B1 Ga2 La1 Ru2 (P4/mmm, tetragonal) | PBEsol+DMFT | largest lasting moment of a d shell in the paramagnet: 0.065 μB | largest instantaneous moment of a d shell: 1.477 μB | mass enhancement of the quasiparticles: 1.081